Computed values

- Ni$_{4}$La$_{3}$I in P-6m2, #187: a learned potential, on slabs that it relaxed and DFT didn't mean surface energy γ of the equilibrium morphology (slabs relaxed by ML force field, not by DFT) 0.86 J/m2, Wulff area fraction of the main facet family from slabs relaxed with a machine-learning potential but not with DFT 44 %, flatness of the Wulff polyhedron based on surface slabs relaxed only with a machine-learned force field 2.14, elongation of the equilibrium crystal shape from slabs relaxed with a machine-learned potential rather than DFT 1, Wulff shape sphericity (MLIP-relaxed slabs, no DFT relaxation) 0.86
- Y$_{3}$CNF$_{2}$ in R3m, #160: a learned potential, on slabs that it relaxed and DFT didn't mean surface energy γ of the equilibrium morphology (slabs relaxed by ML force field, not by DFT) 0.82 J/m2, Wulff area fraction of the main facet family from slabs relaxed with a machine-learning potential but not with DFT 51 %, flatness of the Wulff polyhedron based on surface slabs relaxed only with a machine-learned force field 2.52, elongation of the equilibrium crystal shape from slabs relaxed with a machine-learned potential rather than DFT 1, Wulff shape sphericity (MLIP-relaxed slabs, no DFT relaxation) 0.74
- EuO(OH) in P21/m: a learned potential, on slabs that it relaxed and DFT didn't mean surface energy γ of the equilibrium morphology (slabs relaxed by ML force field, not by DFT) 0.65 J/m2, Wulff area fraction of the main facet family from slabs relaxed with a machine-learning potential but not with DFT 34 %, flatness of the Wulff polyhedron based on surface slabs relaxed only with a machine-learned force field 1.62, elongation of the equilibrium crystal shape from slabs relaxed with a machine-learned potential rather than DFT 1.15, Wulff shape sphericity (MLIP-relaxed slabs, no DFT relaxation) 0.85
- Al4C3 in Fd-3m: a learned potential, on slabs that it relaxed and DFT didn't mean surface energy γ of the equilibrium morphology (slabs relaxed by ML force field, not by DFT) 2.46 J/m2, Wulff area fraction of the main facet family from slabs relaxed with a machine-learning potential but not with DFT 74 %, flatness of the Wulff polyhedron based on surface slabs relaxed only with a machine-learned force field 1, elongation of the equilibrium crystal shape from slabs relaxed with a machine-learned potential rather than DFT 1, Wulff shape sphericity (MLIP-relaxed slabs, no DFT relaxation) 0.95
- CoAg$_{2}$O$_{2}$ in P-3m1, #164, face: (0 0 1): a learned potential, on slabs that it relaxed and DFT didn't mean surface energy γ of the equilibrium morphology (slabs relaxed by ML force field, not by DFT) 1.40 J/m2, Wulff area fraction of the main facet family from slabs relaxed with a machine-learning potential but not with DFT 44 %, flatness of the Wulff polyhedron based on surface slabs relaxed only with a machine-learned force field 1, elongation of the equilibrium crystal shape from slabs relaxed with a machine-learned potential rather than DFT 1.03, Wulff shape sphericity (MLIP-relaxed slabs, no DFT relaxation) 0.91, {001} contribution to the surface area of the equilibrium crystal shape (ECS), from slabs optimized with an ML potential rather than DFT 19 %
- BaCu2O2 in I41/amd, face: (0 0 1): a learned potential, on slabs that it relaxed and DFT didn't mean surface energy γ of the equilibrium morphology (slabs relaxed by ML force field, not by DFT) 0.87 J/m2, Wulff area fraction of the main facet family from slabs relaxed with a machine-learning potential but not with DFT 35 %, flatness of the Wulff polyhedron based on surface slabs relaxed only with a machine-learned force field 1.01, elongation of the equilibrium crystal shape from slabs relaxed with a machine-learned potential rather than DFT 1, Wulff shape sphericity (MLIP-relaxed slabs, no DFT relaxation) 0.94, {001} contribution to the surface area of the equilibrium crystal shape (ECS), from slabs optimized with an ML potential rather than DFT 0.0 %
- TlZr$_{2}$N in R-3m, #166: a learned potential, on slabs that it relaxed and DFT didn't mean surface energy γ of the equilibrium morphology (slabs relaxed by ML force field, not by DFT) 1.58 J/m2, Wulff area fraction of the main facet family from slabs relaxed with a machine-learning potential but not with DFT 82 %, flatness of the Wulff polyhedron based on surface slabs relaxed only with a machine-learned force field 1, elongation of the equilibrium crystal shape from slabs relaxed with a machine-learned potential rather than DFT 1.13, Wulff shape sphericity (MLIP-relaxed slabs, no DFT relaxation) 0.87
- EuPbTe$_{2}$ in P4/mmm, #123, face: (0 0 1): a learned potential, on slabs that it relaxed and DFT didn't mean surface energy γ of the equilibrium morphology (slabs relaxed by ML force field, not by DFT) 0.38 J/m2, Wulff area fraction of the main facet family from slabs relaxed with a machine-learning potential but not with DFT 65 %, flatness of the Wulff polyhedron based on surface slabs relaxed only with a machine-learned force field 1, elongation of the equilibrium crystal shape from slabs relaxed with a machine-learned potential rather than DFT 1.05, Wulff shape sphericity (MLIP-relaxed slabs, no DFT relaxation) 0.82, {001} contribution to the surface area of the equilibrium crystal shape (ECS), from slabs optimized with an ML potential rather than DFT 31 %
- BCT-zinc oxide: a learned potential, on slabs that it relaxed and DFT didn't mean surface energy γ of the equilibrium morphology (slabs relaxed by ML force field, not by DFT) 1.05 J/m2, Wulff area fraction of the main facet family from slabs relaxed with a machine-learning potential but not with DFT 57 %, flatness of the Wulff polyhedron based on surface slabs relaxed only with a machine-learned force field 1, elongation of the equilibrium crystal shape from slabs relaxed with a machine-learned potential rather than DFT 1.52, Wulff shape sphericity (MLIP-relaxed slabs, no DFT relaxation) 0.87
- LuSF in I4/m: a learned potential, on slabs that it relaxed and DFT didn't mean surface energy γ of the equilibrium morphology (slabs relaxed by ML force field, not by DFT) 0.51 J/m2, Wulff area fraction of the main facet family from slabs relaxed with a machine-learning potential but not with DFT 68 %, flatness of the Wulff polyhedron based on surface slabs relaxed only with a machine-learned force field 1, elongation of the equilibrium crystal shape from slabs relaxed with a machine-learned potential rather than DFT 1.44, Wulff shape sphericity (MLIP-relaxed slabs, no DFT relaxation) 0.86
- CuSbF6 in R-3: a learned potential, on slabs that it relaxed and DFT didn't mean surface energy γ of the equilibrium morphology (slabs relaxed by ML force field, not by DFT) 0.13 J/m2, Wulff area fraction of the main facet family from slabs relaxed with a machine-learning potential but not with DFT 97 %, flatness of the Wulff polyhedron based on surface slabs relaxed only with a machine-learned force field 1, elongation of the equilibrium crystal shape from slabs relaxed with a machine-learned potential rather than DFT 1.07, Wulff shape sphericity (MLIP-relaxed slabs, no DFT relaxation) 0.81